First-principles data

crystal	space group	system	method	remark	residual resistivity in the dilute limit [μΩ cm per at.%]
nickel monoaluminide	#221	off-center F_Al	r²SCAN + defect scattering theory	not checked against measurements	11.0